Simulation summary

Crystal	Case	Method	Remark	Result
amorphous SiO2 dried to 1.4 free OH per nm², with strained Si atoms exposed	reaction MoO2Cl2 → MoO2Cl2* (in which the surface's O-Si bond parts) at a full inhibitor layer of aniline (bound by aniline → C6H6N* + H*; 1.4 per nm²), less one molecule per cell,, 1.45 nm² cell, gas at 10 Pa	transition-state theory on optB88-vdW//r²SCAN+rVV10	not checked against measurements; an unconfirmed saddle; one patch of a glass that a learned potential made; the slab has a lower form; with estimated vibrations	k_B T² d ln k/dT for the reaction from the adsorbed state at 400 °C 0.38 eV; log10 of the rate constant from the adsorbed state in s⁻¹ at 400 °C 10.4; common logarithm of the rate coefficient for the reverse process (per second) at 400 °C 2.4; base-10 logarithm of the per-site forward rate in s⁻¹ at 400 °C, assuming no reverse reaction 3.0
w-CoO(0001) with a bridging OH density of 5.7 × 10¹⁴ cm⁻² (Co native oxide model)	reaction O-H* + Hf(NMe2)4 → O-Hf(NMe2)3* + HNMe2 (Hf(NMe2)4 = tetrakis(dimethylamido)hafnium) at a full inhibitor layer of acetylacetone (enol) (bound by Hacac + OH* → C5H7O2* + H2O; 2.8 per nm²), 1.40 nm² cell, gas at 10 Pa	transition-state theory on r²SCAN+rVV10	not checked against measurements; from a constrained structure, not a true saddle; the true top may be higher; with estimated vibrations	k_B T² d ln k/dT for the reaction from the adsorbed state at 250 °C 1.55 eV; base-10 logarithm of the Arrhenius A factor for reaction from the adsorbed precursor state in s⁻¹ at 250 °C 9.9; log10 of the rate constant from the adsorbed state in s⁻¹ at 250 °C -5.1; common logarithm of the rate coefficient for the reverse process (per second) at 250 °C 7.4; log10 of the reaction probability at 250 °C -17.9
clean (110) surface of tungsten	reaction [C4H10O3P]* + Mo(CO)6 → [C4H10O3P]Mo(CO)5* + CO at a full inhibitor layer of butylphosphonic acid (bound by BuPO3H2 → PC4H10O3* + ½ H2; 5.4 per nm²), less one molecule per cell,, 1.48 nm² cell, gas at 10 Pa	transition-state theory on optB88-vdW//r²SCAN+rVV10	not checked against measurements; a higher saddle may lie on the way; from a constrained structure, not a true saddle; the reference layer relaxed to a lower form; with estimated vibrations	k_B T² d ln k/dT for the reaction from the adsorbed state at 250 °C 1.68 eV; log10 of the rate constant from the adsorbed state in s⁻¹ at 250 °C -6.1; log10 of the reaction probability at 250 °C -18.3
a-Si3N4 with an areal density of 4.3 per nm² for NH2 and 4.3 per nm² for NH	reaction N-H* + Hf(NO3)4 → N-Hf(NO3)3* + HNO3 at a full inhibitor layer of acetic acid (bound by AcOH + NH2* → C2H3O2* + NH3; 4.3 per nm²), 1.16 nm² cell, gas at 10 Pa	transition-state theory on rev-vdW-DF2//r²SCAN+rVV10	not checked against measurements; from a constrained structure, not a true saddle; its edge-sharing tetrahedra may be unusually reactive; one patch of a glass that a learned potential made; the slab has a lower form; with estimated vibrations	k_B T² d ln k/dT for the reaction from the adsorbed state at 250 °C 1.89 eV; log10 of the rate constant from the adsorbed state in s⁻¹ at 250 °C -5.1; common logarithm of the rate coefficient for the reverse process (per second) at 250 °C 12.6; log10 of the reaction probability at 250 °C -15.8
OH-terminated amorphous HfO2 (6.7 OH nm⁻²)	reaction O-H* + Hf(MeCp)2Me(OMe) → O-Hf(MeCp)2Me* + MeOH (Hf(MeCp)2Me(OMe) = methoxo(methyl)bis(methylcyclopentadienyl)hafnium) at a full inhibitor layer of aniline (bound by aniline + OH* → C6H6N* + H2O; 4.2 per nm²), less one molecule per cell,, 1.19 nm² cell, gas at 10 Pa	transition-state theory on rev-vdW-DF2//r²SCAN+rVV10	not checked against measurements; a surface atom is drawn up, over an unknown barrier; an unconfirmed saddle; one patch of a glass that a learned potential made; with estimated vibrations	k_B T² d ln k/dT for the reaction from the adsorbed state at 250 °C 2.08 eV; log10 of the rate constant from the adsorbed state in s⁻¹ at 250 °C -9.2; common logarithm of the rate coefficient for the reverse process (per second) at 250 °C 6.8; log10 of the reaction probability at 250 °C -22.0
bare Cu(111)	reaction triazole → C2H2N3* + H* (by N-H scission; triazole = 1,2,4-triazole), 0.88 nm² cell, gas at 10 Pa	transition-state theory on r²SCAN+rVV10	this method missed its lab check on sticking probabilities	k_B T² d ln k/dT for the reaction from the adsorbed state at 250 °C 0.79 eV; base-10 logarithm of the Arrhenius A factor for reaction from the adsorbed precursor state in s⁻¹ at 250 °C 13.0; log10 of the rate constant from the adsorbed state in s⁻¹ at 250 °C 5.4; common logarithm of the rate coefficient for the reverse process (per second) at 250 °C 1.8; log10 of the reaction probability at 250 °C -2.9
OH-terminated amorphous TiO2 (4.1 OH nm⁻²)	reaction O-H* + MoO2Cl2 → O-MoO2Cl* + HCl at a full inhibitor layer of butylphosphonic acid (bound by BuPO3H2 + OH* → PC4H10O3* + H2O; 3.4 per nm²), less one molecule per cell,, 1.46 nm² cell, gas at 10 Pa	transition-state theory on ωB97M-V//r²SCAN+rVV10	not checked against measurements; a lower path may exist; an unconfirmed saddle; one patch of a glass that a learned potential made; the reference layer relaxed to a lower form; with estimated vibrations	k_B T² d ln k/dT for the reaction from the adsorbed state at 400 °C 1.43 eV; log10 of the rate constant from the adsorbed state in s⁻¹ at 400 °C 2.6; log10 of the reaction probability at 400 °C -10.5
bare NiSi(010), in the setting Pnma, whose b is the shortest axis	reaction Ru(tmm)(CO)3 → Ru(tmm)(CO)2* + CO* (Ru(tmm)(CO)3 = tricarbonyl(trimethylenemethane)ruthenium) at a full inhibitor layer of (dimethylamino)trimethylsilane (bound by SiMe3(NMe2) → SiC5H14N* + ½ H2; 0.9 per nm²), 1.13 nm² cell, gas at 10 Pa	transition-state theory on optB88-vdW//r²SCAN+rVV10	not checked against measurements; the slab has a lower form; with estimated vibrations	k_B T² d ln k/dT for the reaction from the adsorbed state at 250 °C 0.23 eV; log10 of the rate constant from the adsorbed state in s⁻¹ at 250 °C 10.9; common logarithm of the rate coefficient for the reverse process (per second) at 250 °C 2.9; base-10 logarithm of the per-site forward rate in s⁻¹ at 250 °C, assuming no reverse reaction 3.7
hydroxylated m-ZrO2(-111) with 4.5 bridging OH/nm²	reaction O-H* + HfCp(OMe)3 → O-Hf(OMe)3* + CpH (HfCp(OMe)3 = (cyclopentadienyl)trimethoxohafnium), 1.33 nm² cell, gas at 10 Pa	transition-state theory on HSE06-D3(BJ)//r²SCAN+rVV10	r2SCAN+rVV10 missed its lab check on sticking probabilities; includes a rearrangement of the surface	k_B T² d ln k/dT for the reaction from the adsorbed state at 250 °C 0.70 eV; log10 of the rate constant from the adsorbed state in s⁻¹ at 250 °C 7.6
clean (111) surface of platinum	reaction Hf(NMe2)4 → C8H23HfN4* + H* (by C-H scission; Hf(NMe2)4 = tetrakis(dimethylamido)hafnium) at a full inhibitor layer of butanethiol (bound by BuSH → C4H9S* + ½ H2; 5.4 per nm²), 1.67 nm² cell, gas at 10 Pa	transition-state theory on rev-vdW-DF2//r²SCAN+rVV10	not checked against measurements; a higher saddle may lie on the way; a surface atom is drawn up, over an unknown barrier; an unconfirmed saddle; with estimated vibrations	k_B T² d ln k/dT for the reaction from the adsorbed state at 250 °C 2.52 eV; log10 of the rate constant from the adsorbed state in s⁻¹ at 250 °C -15.0; log10 of the reaction probability at 250 °C -30.2
amorphous Al2O3 with 7.2 OH per nm²	reaction C2H5O* + H2O → EtOH + OH* at a full inhibitor layer of ethanol (bound by EtOH + OH* → C2H5O* + H2O; 5.4 per nm²), 1.11 nm² cell, gas at 10 Pa	transition-state theory on rev-vdW-DF2//r²SCAN+rVV10	r2SCAN+rVV10 missed its lab check on layers' densities and losses; one patch of a glass that a learned potential made; the reference surface relaxed to a lower form; the slab has a lower form	k_B T² d ln k/dT for the reaction from the adsorbed state at 250 °C 0.74 eV; log10 of the rate constant from the adsorbed state in s⁻¹ at 250 °C 5.2; common logarithm of the rate coefficient for the reverse process (per second) at 250 °C 12.6; log10 of the reaction probability at 250 °C -4.6
bare TiN(100) slab	reaction MoF6 → MoF5* + F* at a full inhibitor layer of pyridine (bound by pyridine → C5H4N* + ½ H2; 4.5 per nm²), 1.78 nm² cell, gas at 10 Pa	transition-state theory on optB88-vdW//r²SCAN+rVV10	not checked against measurements; each molecule is taken to wait as the bound ion; from a constrained structure, not a true saddle; its electronic state is in doubt; the adsorbed precursor is ionized, so this holds only at about one per cell; the top may be a constrained point on the way into the layer; with estimated vibrations	k_B T² d ln k/dT for the reaction from the adsorbed state at 400 °C 1.05 eV; log10 of the rate constant from the adsorbed state in s⁻¹ at 400 °C 4.3; base-10 logarithm of the per-site forward rate in s⁻¹ at 400 °C, assuming no reverse reaction 3.9
clean (111) surface of rhodium	reaction BuSH → SBu* + H* (by S-H scission; BuSH = butanethiol), 0.99 nm² cell, gas at 10 Pa	transition-state theory on r²SCAN+rVV10	this method missed its lab check on sticking probabilities; r2SCAN+rVV10's magnetism here may be an artefact	k_B T² d ln k/dT for the reaction from the adsorbed state at 250 °C 0.10 eV; base-10 logarithm of the Arrhenius A factor for reaction from the adsorbed precursor state in s⁻¹ at 250 °C 12.6; log10 of the rate constant from the adsorbed state in s⁻¹ at 250 °C 11.6; common logarithm of the rate coefficient for the reverse process (per second) at 250 °C -0.3; log10 of the reaction probability at 250 °C 0.0
Cu2O(100) model of the Cu native oxide, with 5.6 bridging OH sites per nm²	reaction O-H* + Ta(NMe2)5 → O-Ta(NMe2)4* + HNMe2 (Ta(NMe2)5 = pentakis(dimethylamido)tantalum), 1.43 nm² cell, gas at 10 Pa	transition-state theory on HSE06-D3(BJ)//r²SCAN+rVV10	r2SCAN+rVV10 missed its lab check on sticking probabilities	k_B T² d ln k/dT for the reaction from the adsorbed state at 250 °C 0.29 eV; log10 of the rate constant from the adsorbed state in s⁻¹ at 250 °C 8.3; common logarithm of the rate coefficient for the reverse process (per second) at 250 °C 3.7; log10 of the reaction probability at 250 °C 0.0
clean Si0.5Ge0.5(100)-p(2×2) with buckled dimers	reaction AsH3 → AsH2* + H*, 1.22 nm² cell, gas at 10 Pa	transition-state theory on HSE06-D3(BJ)//r²SCAN+rVV10	r2SCAN+rVV10 missed its lab check on sticking probabilities; a lower path may exist; one random arrangement of the alloy	k_B T² d ln k/dT for the reaction from the adsorbed state at 250 °C 0.30 eV; log10 of the rate constant from the adsorbed state in s⁻¹ at 250 °C 9.6; common logarithm of the rate coefficient for the reverse process (per second) at 250 °C 2.5; base-10 logarithm of the per-site forward rate in s⁻¹ at 250 °C, assuming no reverse reaction 4.4
amorphous Ta2O5 with 4.7 OH per nm²	reaction O-H* + Ru(tmm)(CO)3 → O-Ru(CO)3(tmm·H)* (Ru(tmm)(CO)3 = tricarbonyl(trimethylenemethane)ruthenium) at a full inhibitor layer of butanethiol (bound by BuSH + OH* → C4H9S* + H2O; 3.1 per nm²), less one molecule per cell,, 1.27 nm² cell, gas at 10 Pa	transition-state theory on HSE06-D3(BJ)//r²SCAN+rVV10	not checked against measurements; an unconfirmed saddle; one patch of a glass that a learned potential made; the slab has a lower form; with estimated vibrations	k_B T² d ln k/dT for the reaction from the adsorbed state at 250 °C 0.85 eV; log10 of the rate constant from the adsorbed state in s⁻¹ at 250 °C 4.2; common logarithm of the rate coefficient for the reverse process (per second) at 250 °C 6.0; base-10 logarithm of the per-site forward rate in s⁻¹ at 250 °C, assuming no reverse reaction 0.3
clean germanium (100) surface with p(2×2) ordering of buckled dimers	reaction SiCl4 → SiCl3* + Cl*, 1.28 nm² cell, gas at 10 Pa	transition-state theory on rev-vdW-DF2//r²SCAN+rVV10	this method missed its lab check on sticking probabilities; a lower path may exist; with estimated vibrations	k_B T² d ln k/dT for the reaction from the adsorbed state at 250 °C 0.49 eV; log10 of the rate constant from the adsorbed state in s⁻¹ at 250 °C 8.3; common logarithm of the rate coefficient for the reverse process (per second) at 250 °C -1.7; base-10 logarithm of the per-site forward rate in s⁻¹ at 250 °C, assuming no reverse reaction -0.3
Si(100)-(2×1) with H-Si-Si-H surface dimers (one H per dimer atom)	reaction AsH3 → AsH2* + H* (opening one of the surface's Si-Si bonds), 1.18 nm² cell, gas at 10 Pa	transition-state theory on optB88-vdW//r²SCAN+rVV10	r2SCAN+rVV10 missed its lab check on sticking probabilities	k_B T² d ln k/dT for the reaction from the adsorbed state at 250 °C 1.71 eV; log10 of the rate constant from the adsorbed state in s⁻¹ at 250 °C -4.8; common logarithm of the rate coefficient for the reverse process (per second) at 250 °C -6.7; log10 of the reaction probability at 250 °C -17.8
clean (0001) surface of ruthenium	reaction [CH3S]* + HfCl4 → Cl* + [CH3S]HfCl3 at a full inhibitor layer of methanethiol (bound by MeSH → CH3S* + ½ H2; 6.3 per nm²), 1.57 nm² cell, gas at 10 Pa	transition-state theory on r²SCAN+rVV10	not checked against measurements; a higher saddle may lie on the way; from a constrained structure, not a true saddle; with estimated vibrations	k_B T² d ln k/dT for the reaction from the adsorbed state at 250 °C 0.68 eV; base-10 logarithm of the Arrhenius A factor for reaction from the adsorbed precursor state in s⁻¹ at 250 °C 13.1; log10 of the rate constant from the adsorbed state in s⁻¹ at 250 °C 6.6; log10 of the reaction probability at 250 °C -8.6
clean (110) surface of molybdenum	reaction SiMe2(nOct)(NMe2) → C12H28NSi* + H* (by C-H scission; SiMe2(nOct)(NMe2) = (dimethylamino)dimethyl(octyl)silane), 1.54 nm² cell, gas at 10 Pa	transition-state theory on optB88-vdW//r²SCAN+rVV10	r2SCAN+rVV10 missed its lab check on sticking probabilities; crowded by its periodic images	k_B T² d ln k/dT for the reaction from the adsorbed state at 250 °C 0.43 eV; log10 of the rate constant from the adsorbed state in s⁻¹ at 250 °C 8.3; common logarithm of the rate coefficient for the reverse process (per second) at 250 °C 3.1; log10 of the reaction probability at 250 °C 0.0